DFT results

hexagonal lanthanum oxide, chromium-on-lanthanum substitution, charge -1, spin 2, about C1 symmetry, nucleus: La with 7 O at 2.34 to 2.96 Å, 3.98 Å from the atom with the most spin
functional: r²SCAN on HSE06 geometries
remark: hardly checked against measurements for such a metal; the isotropic part lacks core polarization
¹³⁹La isotropic hyperfine coupling constant: 2.96 MHz
anisotropic HF constant b of ¹³⁹La (defined by A∥ = a + 2b): 0.20 MHz